Crystal  Symmetry  Theory  Remark  Formation energy referenced to the Pm-3m phases of FeSi and FeGe [meV per atom]
Fe2SiGe  P4/mmm  WC  doubtful: it includes the strain energy of another functional's geometry  38.52